{"compound": "Nb2ScRb3O8", "space_group": "P-3m1", "method": "r2SCAN", "electrons per atom (filled shells, O 2p)": 4.9, "band centre from the valence band top (filled shells, O 2p) [eV]": -1.49}
{"compound": "C22H28Cd2Cl2N4O6", "space_group": "P-1", "method": "r2SCAN+rVV10", "nearest neighbours (Cd–Cl) [Å]": 2.57}
{"compound": "Sc2YN3", "space_group": "Immm", "method": "HSE06", "calculated band gap [eV]": 0.96}
{"compound": "Zr3C2P", "space_group": "P63/mmc", "method": "r2SCAN", "plasma frequency [eV]": 3.99, "rms Fermi velocity [×10⁵ m/s]": 6.05, "resistivity times mean free path [×10⁻¹⁶ Ω m²]": 18.8, "lowest plasma frequency [eV]": 1.78, "highest plasma frequency [eV]": 4.72, "resistivity times mean free path along best axis [×10⁻¹⁶ Ω m²]": 13.4}
{"compound": "Ag2CuPd", "space_group": "Pmma", "method": "r2SCAN", "quadrupole coupling size (Cu) [MHz]": 5.85, "highest NQR line (Cu) [MHz]": 3.35}
{"compound": "MnMgO2", "space_group": "P21/m", "method": "r2SCAN+U", "mean electron effective mass [electron masses]": 0.35}
{"compound": "NiCO4", "space_group": "P21", "method": "r2SCAN+U", "mean Bader basin volume (Ni) [Å³]": 9.4, "mean Bader basin volume (C) [Å³]": 2.8, "mean Bader basin volume (O) [Å³]": 12.7}
{"compound": "KSrNpCl6", "space_group": "P-31c", "method": "r2SCAN+U", "electrons per atom (filled shells, K 3p)": 6.0, "band centre from the valence band top (filled shells, K 3p) [eV]": -13.07, "electrons per atom (filled shells, Np 6d)": 1.6, "electrons per atom (filled shells, Np 5f)": 4.2, "band centre from the valence band top (filled shells, Np 5f) [eV]": -0.21, "electrons per atom (filled shells, Cl 3p)": 5.6}
{"compound": "Al4Ga2Sr3", "space_group": "C2/m", "method": "r2SCAN", "mean Bader charge (Sr) [e]": 1.30, "mean Bader charge (Ga) [e]": -1.55, "mean Bader charge (Al) [e]": -0.20}
{"compound": "spinel cadmium gallium oxide", "method": "r2SCAN", "energy above hull [meV/atom]": 0.0, "cohesive energy [eV/atom]": 4.45, "density [g/cm³]": 6.57, "experiment": "density = 6.62 g/cm³ (spinel, X-ray density)"}
{"compound": "NiTaGe", "space_group": "Pnma", "method": "r2SCAN", "field gradient Vzz (Ta) [×10²¹ V/m²]": 9.70, "field gradient's asymmetry (Ta)": 0.31, "quadrupole coupling size (Ta) [MHz]": 744, "highest NQR line (Ta) [MHz]": 158, "field gradient Vzz (Ni) [×10²¹ V/m²]": 2.15, "field gradient's asymmetry (Ni)": 0.46}
{"compound": "ZnRhF7", "space_group": "Imma", "method": "r2SCAN", "electron mass (along b) [m_e]": 48}
{"compound": "Sr2RhSn2", "space_group": "C2/m", "method": "r2SCAN", "elastic constant (C11) [GPa]": 62.8, "elastic constant (C12) [GPa]": 33.6, "elastic constant (C13) [GPa]": 33.1, "elastic constant (C22) [GPa]": 89.4, "elastic constant (C23) [GPa]": 36.6, "elastic constant (C33) [GPa]": 84.7}
{"compound": "ordered MgBr0.5Cl1.5", "space_group": "R-3m", "method": "r2SCAN+rVV10", "mean electron effective mass [electron masses]": 0.37}
{"compound": "AuMg2Sc", "space_group": "P4mm", "method": "r2SCAN", "resistivity times mean free path along worst axis [×10⁻¹⁶ Ω m²]": 15.2}
{"compound": "PtLi2I6", "space_group": "R-3", "method": "HSE06", "calculated band gap [eV]": 1.77}
{"compound": "YKFr2Br6", "space_group": "Fm-3m", "method": "r2SCAN+rVV10 shifted to the HSE06 gap", "refractive index at long wavelengths": 1.73, "electronic permittivity": 3.01, "refractive index at 589 nm": 1.77, "Abbe number": 32, "onset of direct absorption at 1 per μm [eV]": 5.59, "calculated onset above band gap [eV]": 0.19}
{"compound": "V2Ni2SrO8", "space_group": "R-3", "method": "r2SCAN+U", "mean Bader basin volume (Sr) [Å³]": 17.6, "mean Bader basin volume (Ni) [Å³]": 8.4, "mean Bader basin volume (V) [Å³]": 7.3, "mean Bader basin volume (O) [Å³]": 13.2}
{"compound": "C15H9BF2O3", "space_group": "P-1", "method": "r2SCAN+SOC", "valence spin splitting [meV]": 0.00, "valence spin splitting coefficient α [eV Å]": 0.00, "conduction spin splitting [meV]": 0.00, "conduction spin splitting coefficient α [eV Å]": 0.00}
{"compound": "Ag5As", "space_group": "Cm", "method": "r2SCAN", "formation energy [eV per atom]": 0.07}
{"compound": "In2RbCsCl8", "space_group": "I-4", "method": "r2SCAN+SOC", "valence spin splitting [meV]": 0.00, "conduction spin splitting [meV]": 0.00}
{"compound": "C10H9BrN4S", "space_group": "P-1", "method": "r2SCAN+rVV10", "nearest neighbours (C–Br) [Å]": 1.90}
{"compound": "ZnRuFeTa", "space_group": "F-43m", "method": "r2SCAN", "mean Bader basin volume (Ta) [Å³]": 13.7, "mean Bader basin volume (Fe) [Å³]": 12.7, "mean Bader basin volume (Ru) [Å³]": 17.9, "mean Bader basin volume (Zn) [Å³]": 11.7}
{"compound": "Rb2MnO3", "space_group": "Cmcm", "method": "r2SCAN+U", "formation energy [eV per atom]": -1.80}
{"compound": "Mn4Cu3DyO12", "space_group": "Im-3", "method": "HSE06", "remark": "4f moments left out", "sizes of the largest moments within atomic spheres (Mn) [μB]": 2.90, "sizes of the largest moments within atomic spheres (Cu) [μB]": 0.72}
{"compound": "ordered In0.25Ga0.5Al0.25", "space_group": "P4/mmm", "method": "r2SCAN", "resistivity times mean free path along worst axis [×10⁻¹⁶ Ω m²]": 6.89}
{"compound": "Pt4NiV3", "space_group": "Pmmm", "method": "r2SCAN", "shear modulus [GPa]": 117, "Young's modulus [GPa]": 298, "Poisson ratio": 0.27, "density [g/cm³]": 14.7, "hydrostatic bulk modulus [GPa]": 217, "universal anisotropy index": 0.58}
{"compound": "GdFrPo2", "space_group": "R-3m", "method": "r2SCAN+rVV10", "electrons per atom (filled shells, Gd 5d)": 1.8, "band centre from the valence band top (filled shells, Gd 5d) [eV]": -2.05, "electrons per atom (filled shells, Gd 4f)": 7.1, "band centre from the valence band top (filled shells, Gd 4f) [eV]": -5.41, "electrons per atom (filled shells, Po 6p)": 4.8, "band centre from the valence band top (filled shells, Po 6p) [eV]": -1.59}
{"compound": "UEr2O6", "space_group": "Immm", "method": "r2SCAN", "nearest neighbours (U–O) [Å]": 2.15, "nearest neighbours (Er–O) [Å]": 2.30}
{"compound": "GeIrSe", "space_group": "P21", "method": "r2SCAN", "electron density of states mass [m_e]": 2.3, "effective density of conduction states at 300 K [per cm³]": 9e+19, "distance to the next conduction band [eV]": 0.05, "hole mass [m_e]": 0.65, "hole density of states mass [m_e]": 2.1, "effective density of valence states at 300 K [per cm³]": 7.9e+19}
{"compound": "Cs2PtF6 (caesium hexafluoroplatinate(IV))", "space_group": "Fm-3m", "method": "r2SCAN", "mean electron effective mass [electron masses]": 3.80}
{"compound": "InZn2Ag3", "space_group": "Pmmn", "method": "r2SCAN", "interband ε2 (3 eV)": 9.6, "interband ε2 (5 eV)": 2.9}